{"compound": "luzonite Ga0.75Al0.25As", "system": "S_As defect, ordered alloy, elemental reference states for all atomic chemical potentials", "method": "HSE", "remark": "not checked against measurements", "formation energy with Fermi level in mid gap [eV]": -0.24, "most stable charge with Fermi level in mid gap [e]": 1, "formation energy with Fermi level at valence band top (charge +1) [eV]": -1.08}
{"compound": "cubic Sc2O3", "space_group": "Ia-3", "system": "Se on O's site, with the pure elements as reservoirs", "method": "rev-vdW-DF2 with HSE06 band edges", "remark": "not checked against measurements", "formation energy with Fermi level in mid gap [eV]": 6.16, "most stable charge with Fermi level in mid gap [e]": 0.00}
{"compound": "GaAl3P4", "space_group": "P-43m", "system": "interstitial As, an ordered alloy, with the pure elements as reservoirs", "method": "rev-vdW-DF2 with HSE06 band edges", "remark": "a lower state may be missing; not checked against measurements", "formation energy with Fermi level in mid gap [eV]": 3.52, "most stable charge with Fermi level in mid gap [e]": 1}
{"compound": "Al8SbAs7", "space_group": "F-43m", "system": "Te on Sb's site, an ordered alloy, with the pure elements as reservoirs", "method": "r2SCAN with HSE06 band edges", "remark": "not checked against measurements", "formation energy with Fermi level in mid gap [eV]": -0.59, "most stable charge with Fermi level in mid gap [e]": 1}
{"compound": "hexagonal MoTe2", "system": "Ni_i defect, using elemental reference phases for the atomic chemical potentials", "method": "r2SCAN+rVV10 with HSE06 band edges", "remark": "a lower state may be missing; not checked against measurements", "formation energy with Fermi level in mid gap [eV]": 0.77, "most stable charge with Fermi level in mid gap [e]": 0.00}
{"compound": "bixbyite Dy2O3", "system": "cobalt substituting for dysprosium, Wyckoff 8a site with 6 O neighbours, mean distance 2.28 Å, chemical potentials set to the elemental phases", "method": "r2SCAN with HSE06 band edges", "remark": "the guest's 4f shell is frozen; not checked against measurements", "formation energy with Fermi level in mid gap [eV]": 7.68, "most stable charge with Fermi level in mid gap [e]": -1}
{"compound": "rock-salt PbS", "system": "Pt_Pb defect, using elemental reference phases for the atomic chemical potentials", "method": "r2SCAN+rVV10 with HSE06 band edges", "remark": "not checked against measurements", "formation energy with Fermi level in mid gap [eV]": 2.05, "most stable charge with Fermi level in mid gap [e]": -2}
{"compound": "rutile SnO2", "space_group": "P42/mnm", "system": "As on O's site, with the pure elements as reservoirs", "method": "rev-vdW-DF2 with HSE06 band edges", "remark": "an unsure finite-size correction; not checked against measurements", "formation energy with Fermi level in mid gap [eV]": 3.02, "most stable charge with Fermi level in mid gap [e]": 5}
{"compound": "zinc-blende BAs", "system": "erbium substituting for boron, chemical potentials referenced to the elemental phases", "method": "rev-vdW-DF2 with HSE06 band edges", "remark": "not converged with the cell's size; the guest's 4f shell is frozen; not checked against measurements", "formation energy with Fermi level in mid gap [eV]": 3.80, "most stable charge with Fermi level in mid gap [e]": 0.00}
{"compound": "monoclinic As2Se3", "space_group": "P21/c", "system": "Pd on As's site, on the 4e site with 3 Se neighbours at a mean 2.42 Å, with the pure elements as reservoirs", "method": "HSE", "remark": "a hybrid suits this metal reservoir poorly; not checked against measurements", "formation energy with Fermi level in mid gap [eV]": 0.66, "most stable charge with Fermi level in mid gap [e]": 0.00, "formation energy with Fermi level at valence band top (charge +1) [eV]": 0.23, "formation energy with Fermi level at valence band top (charge 0) [eV]": 0.66, "formation energy with Fermi level at valence band top (charge -1) [eV]": 1.68, "formation energy with Fermi level at valence band top (charge -3) [eV]": 5.26}
{"compound": "rhombohedral Bi2Se3", "system": "P_Bi defect, using elemental reference phases for the atomic chemical potentials", "method": "HSE", "remark": "not checked against measurements", "formation energy with Fermi level in mid gap [eV]": 1.14, "most stable charge with Fermi level in mid gap [e]": 0.00, "formation energy with Fermi level at valence band top (charge +2) [eV]": 0.97, "formation energy with Fermi level at valence band top (charge 0) [eV]": 1.14}
{"compound": "alpha-As2Te3", "system": "Si_i defect, using elemental reference phases for the atomic chemical potentials", "method": "rev-vdW-DF2 with HSE06 band edges", "remark": "a lower state may be missing; the guest may have taken a host atom's site; not checked against measurements", "formation energy with Fermi level in mid gap [eV]": 0.56}
{"compound": "MgZnO2", "space_group": "Pmc21", "system": "Cd on Zn's site, an ordered alloy, with the pure elements as reservoirs", "method": "r2SCAN with HSE06 band edges", "remark": "not checked against measurements", "formation energy with Fermi level in mid gap [eV]": 1.15, "most stable charge with Fermi level in mid gap [e]": 0.00}
{"compound": "zinc-blende CdTe", "space_group": "F-43m", "system": "Ba on Cd's site, with the pure elements as reservoirs", "method": "r2SCAN+rVV10 with HSE06 band edges", "remark": "not converged with the cell's size; not checked against measurements", "formation energy with Fermi level in mid gap [eV]": -1.71, "most stable charge with Fermi level in mid gap [e]": 0.00}
{"compound": "stibnite (Sb2S3)", "system": "Sc_Sb defect, Wyckoff position 4c, 5-fold coordinated by S, mean distance 2.70 Å, elemental reservoirs", "method": "rev-vdW-DF2 with HSE06 band edges", "remark": "not checked against measurements", "formation energy with Fermi level in mid gap [eV]": -3.66, "most stable charge with Fermi level in mid gap [e]": 0.00}
{"compound": "ordered Mg0.125Zn0.875Se", "space_group": "F-43m", "system": "Er_Mg defect, ordered alloy, elemental reference states for all atomic chemical potentials", "method": "rev-vdW-DF2 with HSE06 band edges", "remark": "the guest's 4f shell is frozen; not checked against measurements", "formation energy with Fermi level in mid gap [eV]": -0.41, "most stable charge with Fermi level in mid gap [e]": 1}
{"compound": "ordered Mg0.5Zn0.5Se", "space_group": "P-4m2", "system": "B_i defect, ordered alloy, elemental reference states for all atomic chemical potentials", "method": "r2SCAN+rVV10 with HSE06 band edges", "remark": "a lower state may be missing; not checked against measurements", "formation energy with Fermi level in mid gap [eV]": 3.73, "most stable charge with Fermi level in mid gap [e]": 1}
{"compound": "ordered In0.25Al0.75P", "space_group": "P-43m", "system": "W_In defect, ordered alloy, elemental reference states for all atomic chemical potentials", "method": "rev-vdW-DF2 with HSE06 band edges", "remark": "not checked against measurements", "formation energy with Fermi level in mid gap [eV]": 2.77, "most stable charge with Fermi level in mid gap [e]": 1}
{"compound": "Aurivillius-phase SrBi2Ta2O9", "space_group": "Cmc21", "system": "C on Ta's site, with the pure elements as reservoirs", "method": "rev-vdW-DF2 with HSE06 band edges", "remark": "not checked against measurements", "formation energy with Fermi level in mid gap [eV]": 7.79, "most stable charge with Fermi level in mid gap [e]": -1}
{"compound": "rhombohedral TiBaO3", "system": "Er_Ba defect, using elemental reference phases for the atomic chemical potentials", "method": "HSE", "remark": "the guest's 4f shell is frozen; not checked against measurements", "formation energy with Fermi level in mid gap [eV]": -1.43, "most stable charge with Fermi level in mid gap [e]": 1, "formation energy with Fermi level at valence band top (charge +1) [eV]": -3.51, "formation energy with Fermi level at valence band top (charge 0) [eV]": 0.06}
{"compound": "bromellite (BeO)", "system": "Er_Be defect, using elemental reference phases for the atomic chemical potentials", "method": "HSE", "remark": "the guest's 4f shell is frozen; not checked against measurements", "formation energy with Fermi level in mid gap [eV]": 3.77, "most stable charge with Fermi level in mid gap [e]": 1, "formation energy with Fermi level at valence band top (charge +1) [eV]": -1.01, "formation energy with Fermi level at valence band top (charge 0) [eV]": 6.79, "formation energy with Fermi level at valence band top (charge -1) [eV]": 14.91, "formation energy with Fermi level at valence band top (charge -2) [eV]": 23.46}
{"compound": "Ga7AlAs8", "space_group": "F-43m", "system": "Mn on Ga's site, an ordered alloy, on the 4a site with 4 As neighbours at a mean 2.46 Å, with the pure elements as reservoirs", "method": "HSE", "remark": "a hybrid suits this metal reservoir poorly; not checked against measurements", "formation energy with Fermi level in mid gap [eV]": 0.04, "most stable charge with Fermi level in mid gap [e]": -1, "formation energy with Fermi level at valence band top (charge 0) [eV]": 0.50, "formation energy with Fermi level at valence band top (charge -1) [eV]": 0.78}
{"compound": "ordered Ga0.5Al0.5Sb", "space_group": "P-4m2", "system": "C_Sb defect, ordered alloy, elemental reference states for all atomic chemical potentials", "method": "r2SCAN+rVV10 with HSE06 band edges", "remark": "not checked against measurements", "formation energy with Fermi level in mid gap [eV]": 2.10, "most stable charge with Fermi level in mid gap [e]": -1}
{"compound": "ordered ZnSe0.25S0.75", "space_group": "P-43m", "system": "As_Zn defect, ordered alloy, elemental reference states for all atomic chemical potentials", "method": "rev-vdW-DF2 with HSE06 band edges", "remark": "not checked against measurements", "formation energy with Fermi level in mid gap [eV]": 2.80, "most stable charge with Fermi level in mid gap [e]": 1}